Computed values

Task: estimate the harmonic transition-state theory on optB88-vdW//rev-vdW-DF2 result for the reaction HI* → H* + I* on Si-terminated tetragonal MoSi2(112) precovered with 6.5 I per nm² (1.24 nm² cell) (remark: the same calculation in rev-vdW-DF2 missed its lab check on clean surfaces' barriers; the surface itself rearranges; the layer has a lower arrangement that the search missed).
Answer: decadic logarithm of the forward rate coefficient in s⁻¹ at 200 °C 8.7, decadic logarithm of the forward rate coefficient in s⁻¹ at 300 °C 9.3 and decadic logarithm of the forward rate coefficient in s⁻¹ at 400 °C 9.8